{"compound": "amorphous InGaZnO4", "system": "O atom (neighbours Ga at 1.85 Å (which has 4 O), Zn at 1.89 Å (3 O), Zn at 1.97 Å (4 O); 2.65 Å from the defect) at interstitial H (charge 0; as H on metal; nearest metals Zn at 1.7 Å, Zn at 1.7 Å, Ga at 3.1 Å, Ga at 3.2 Å and Zn at 3.4 Å)", "method": "HSE06 on r2SCAN geometries", "remark": "a learned potential made the glass; the structure isn't a minimum in HSE06; this form is never the stable one in HSE06", "site-projected s spin magnetisation (PAW sphere) [electrons]": 0.002, "p-orbital spin population in the atom's PAW sphere [electrons]": 0.107}